H abstraction from BH3* forming BH2* and H* on Mo(110) functionalized with 2.3 acac per nm², 1.75 nm² cell, acac: acetylacetonate by harmonic transition-state theory on optB88-vdW//rev-vdW-DF2 (remark: the same calculation in rev-vdW-DF2 missed its lab check on clean surfaces' barriers; the layer rearranges into a higher form than its reference, and a lower one may exist; the layer has a lower arrangement that the search missed; the barrier may be too high, as the path starts above the reactants' lowest state) → log10 of the backward rate constant in s⁻¹ (300 °C, per site at unit coverages) 9.0
Pd2Si [#189], Cr diffusion by exchange with a vacancy, substitutional on the Pd site, paired with V_Pd by PBEsol on r2SCAN geometries (remark: the same calculation in r2SCAN missed its lab check) → activation energy of diffusion at a fixed vacancy concentration 1.25 eV
vapor-phase ligand metathesis of WH(CH3)5 with SiH4 giving WH2(CH3)4 and SiH3CH3 by r2SCAN-D4//ωB97X-D3(BJ) (remark: not checked against measurements) → activation enthalpy at 298 K (from separated reactants, singlet path) 29.1 kJ/mol
β-SiC, defect pair of B incorporated on the C sublattice and P incorporated on the Si sublattice, 3C polytype, charge +1, spin 1/2, about Cs symmetry, nucleus: C with 4 Si at 1.89 Å, 6.16 Å from the atom with the most spin, mean of 2 alike by HSE06 (remark: probably depends on the cell's size) → isotropic ¹³C hyperfine coupling a 3.42 MHz, axial ¹³C hyperfine coupling b (A∥ = a + 2b) 2.30 MHz, net spin on the atom (in its Voronoi cell) 0.020 electrons, net s spin on the atom (in its PAW sphere) 0.001 electrons, net p spin on the atom (in its PAW sphere) 0.012 electrons